Calculations on RuO4 on clean Ni(111) (undissociated, 1.20 molecules/nm²) with r2SCAN+rVV10 yield a shortest interfacial Ru-Ni bond, adsorbate Ru to substrate Ni of 2.59 Å, a shortest interfacial O-Ni bond, adsorbate O to substrate Ni of 1.91 Å and a largest change in d(Ru–O) from the free to the adsorbed molecule of 0.294 Å.